Calculated properties

Calculations on the Ca-Zn-Cu compound CaZn4Cu (space group Cmmm) with WC yield a calculated bandgap energy of 0.0 eV.
Calculations on Ba10InAl10Bi (space group Pmm2) (+2.4% biaxial strain in the (001) plane) with r2SCAN+SOC yield a density of states within about 0.4 eV of the Fermi energy of 0.456 states/eV per atom.
Calculations on rock-salt NbC (space group Fm-3m) (+2.25% biaxial strain in the (001) plane, other dimensions held) with GGA-PBE yield a density of states within about 0.2 eV of the Fermi energy of 0.393 states/eV per atom, a mean Fermi speed of 7.693 10⁵ m/s, a strain energy of 24.29 meV atom⁻¹ and a ⟨σ∥⟩ (tension positive) of 15.53 GPa.
Calculations on BaRuO2Se (space group P4/mmm) (at 15 GPa) with GGA-PBE yield a calculated bandgap energy of 0.0 eV.
With GGA-PBE, we obtain for Nb4SiCN2 (space group C2/m) (+4.5% biaxial strain in the (001) plane) a longest C bond length in the first coordination shell of 2.337 angstrom.
With GGA-PBEsol, we obtain for the iridium copper fluoride IrCuF8 (space group Imm2) (-0.75% uniaxial strain along [100]) a net magnetization of 0.2 Bohr magnetons per atom.
Calculations on ordered Sc0.2Ga0.4Al0.4N (space group Cm) with PET-OMat-S+D3(BJ) (machine-learned potential) yield an energy relative to the ordered C2/m structure of -1.123 meV atom⁻¹.
With WC, we obtain for the tungsten nitride W2N (space group I41/amd) a density of states within about 0.2 eV of the Fermi energy of 0.587 states/eV per atom.
Calculations on SrCaNCl (space group R3m) (+1.2% biaxial strain in the (0001) plane) with HSE06@PBE yield a calculated min. direct gap of 3.389 eV.
With PBE+D3(BJ), we obtain for 1T-PtSSe (+0.8% biaxial strain in the (0001) plane) a lattice parameter a of 3.707 angstrom, a cell parameter along the c axis of 4.649 angstrom, a theoretical density of 9.188 g/cc, a mean nearest-neighbour (NN) spacing of 2.457 angstrom, a minimum distance from Pt to its nearest neighbors of 2.435 angstrom and a longest Pt bond length in the first coordination shell of 2.501 angstrom.
Calculations on BaNiFeF7 (space group C2) with PBE+U yield a largest atomic spin magnetic moment of 4.410 μ_B.
With DFT-LDA, we obtain for the Hf-Zr-In compound HfZrIn (space group Ima2) a density of states within about 0.2 eV of the Fermi energy of 0.897 states/eV per atom.